Calculated properties

compound & symmetry & case & functional & remark & result \\
\hline
La4CSe3 & P2/c & - & HSE06 hybrid DFT & - & calculated energy gap 0.00 eV \\
Zr$_{6}$IrCu$_{5}$(010) & Cmmm, orthorhombic & d$_{slab}$ = 13.6 Å & r2SCAN meta-GGA & - & avg. NN distance r$_{NN}$ 2.691 Å; distance between the top and bottom atomic planes of the slab 11.68 Å; shortest interatomic distance 2.670 Å \\
Ca2Pt3PdSi4 & C222 & - & OFR2 & - & DOS within ~0.4 eV of E$_{F}$ 0.446 states/eV per atom \\
Y$_{2}$Sc$_{2}$Sb$_{3}$Te & Cmmm, orthorhombic & - & DFT (PBEsol) & - & DOS within ~0.4 eV of E$_{F}$ 0.344 states/eV per atom; excess enthalpy over a mechanical mixture of Cmmm Sc$_{4}$Sb$_{3}$Te and Cmmm Y$_{4}$Sb$_{3}$Te 33.68 meV/atom \\
Y$_{5}$Te & - & (110)-oriented film, ~13 Å thick, outermost Y replaced by Sc & vdW-DF-cx & - & DOS within ~0.2 eV of E$_{F}$ 1.345 states/eV per atom \\
CsLiMgS$_{2}$(100) & I$\bar{4}$m2, tetragonal & d$_{slab}$ = 6.2 Å & HSEsol & - & CBM depth below vacuum 2.51 eV \\
Y4ScP5 & I4/m & - & r2SCAN meta-GGA & - & a-axis lattice constant 8.873 Å; lattice constant c 5.625 Å \\
Sc$_{9}$Ni$_{3}$PtAu$_{5}$ & Cm, monoclinic & two solute atoms far from each other & HSEsol & - & DOS within ~0.4 eV of E$_{F}$ 0.527 states/eV per atom \\
CaYSeS & R3m & (11-20) surface, 4.0 Å film & HISS & - & vacuum work function 2.59 eV \\
NbCu$_{2}$(10$\bar{1}$0) & P6$_{3}$/mmc, hexagonal & d$_{slab}$ = 4.2 Å & r2SCAN meta-GGA & - & vacuum work function 3.91 eV \\
yttrium vanadate & I4$_{1}$/amd, tetragonal & As substituting for vanadium (As$_{\mathrm{V}}$), sublattice concentration 1/8 & r2SCAN meta-GGA & - & a-axis lattice constant 7.121 Å; lattice constant c 6.287 Å; ⟨d$_{NN}$⟩ (dopant site, 4-fold coordination) 1.687 Å; ΔV/V (per-atom volumes) -0.181 % \\
Ir4Rh4Ni & I4/mmm & - & HSE06 hybrid DFT & - & calculated energy gap 0.00 eV \\
SrCa2Zn2Ga2 & R-3m & neutral Zn vacancy, 28-atom cell, from the pure elements & vdW-DF3-opt2 & doubtful: it includes the strain energy of another functional's geometry & formation energy E$_{f}$ 1.19 eV \\
CmAs(001) & Fm$\bar{3}$m, cubic & d$_{slab}$ = 14.5 Å & HISS & - & calculated energy gap 0.00 eV \\
NaSrGaF$_{6}$ & P312, trigonal & - & HSE06 hybrid DFT & - & a-axis lattice constant 5.492 Å; lattice constant c 5.080 Å \\
SrPd4Si2 & P42/mnm & (001) surface, 9.4 Å film & HSE06 hybrid DFT & doubtful: it includes the strain energy of another functional's geometry & surface formation energy 1.36 J/m² \\
Ru$_{5}$RhPt$_{2}$ & P3m1, trigonal & - & DFT (PBEsol) & - & mean atomic volume 13.8 Å³/atom \\
HfSnS$_{2}$Te$_{2}$ & P3m1, trigonal & Bi substituting for Te (Bi$_{\mathrm{Te}}$) (site 4 of 4), sublattice concentration 1/12 & PET-OMat-S (machine-learned potential) & doubtful: it includes the strain energy of another functional's geometry & substitutional energy 1.56 eV \\
AlIn$_{2}$GaSe$_{2}$S$_{2}$ & Cm, monoclinic & - & SCAN+rVV10 & - & calculated energy gap 1.93 eV \\
WPt2Ni & I4/mmm & - & DFT (PBEsol) & - & bulk modulus B$_{0}$ 307 GPa \\
TaV3Mo2Os2 & Pn-3m & - & r2SCAN meta-GGA & - & DOS within ~0.4 eV of E$_{F}$ 0.491 states/eV per atom; excess enthalpy over a mechanical mixture of Fm$\bar{3}$m Ta$_{2}$MoOs and Fm$\bar{3}$m V$_{2}$MoOs 43.33 meV/atom \\
Ti4N & Cmmm & neutral Ti vacancy (14-fold site), 30-atom cell & DFT-LDA & - & DOS within ~0.4 eV of E$_{F}$ 1.017 states/eV per atom \\
Hg$_{2}$GePbP$_{4}$ & I$\bar{4}$, tetragonal & - & rSCAN & - & mean atomic volume 24.8 Å³/atom \\
gamma′-TaCo$_{3}$ & - & Re substituting for Co (Re$_{\mathrm{Co}}$), sublattice concentration 1/24 & MACE-MPA-0 (machine-learned potential) & - & substitutional energy 0.77 eV \\
InAlS3 & Cmc21 & - & PET-OMat-S+D3(BJ) (machine-learned potential) & - & mean atomic volume 22.0 Å³/atom \\
YCuIn & P$\bar{6}$2m, hexagonal & - & SG4 & doubtful: it includes the strain energy of another functional's geometry & formation enthalpy -0.46 eV atom⁻¹ \\
NiAs-type titanium(II) sulfide & - & - & MS-PBEl & - & DOS within ~0.4 eV of E$_{F}$ 0.581 states/eV per atom \\
Ca$_{3}$BPO$_{3}$ & P6$_{3}$/mmc, hexagonal & Se substituting for P (Se$_{\mathrm{P}}$), sublattice concentration 1/6 & BEEF-vdW & doubtful: the moment doesn't fit the electron count, so bands are partly filled on this k-mesh & cell spin magnetic moment 0.890 μ_B; maximum site-projected spin moment 0.035 μ_B \\
NbS$_{2}$F$_{2}$ & P$\bar{1}$, triclinic & 2D sheet, number of layers: 1 & HISS & - & CBM depth below vacuum 3.23 eV \\
Cd$_{2}$ZnSeTe$_{2}$(010) & Cm, monoclinic & d$_{slab}$ = 6.6 Å & HSE06 hybrid DFT & - & CBM depth below vacuum 3.49 eV \\
GeSi$_{5}$C$_{6}$ & Cm, monoclinic & - & HISS & - & DOS within ~0.4 eV of E$_{F}$ 0.057 states/eV per atom \\
Co$_{2}$GaGe$_{2}$(0001) & P$\bar{3}$m1, trigonal & d$_{slab}$ = 14.1 Å & r2SCAN meta-GGA & - & vacuum work function 4.84 eV \\